First-principles data

DFT-r2SCAN gives cubic intermetallic Sr$_{3}$Ru$_{4}$Sn$_{13}$ (space group Pm$\bar{3}$n) a shear modulus G of 36 GPa and a Young's modulus E of 93 GPa.